Simulation summary

We ran DFT-HSE06 on an ordered Sn0.5Ge0.5(10-10) slab (No. 194) (11.2 Å film, hydrogen-capped) (remark: doubtful: it includes the strain energy of another functional's geometry) and found that its surface energy referenced to the bulk and molecular H2 is 0.336 J m-2.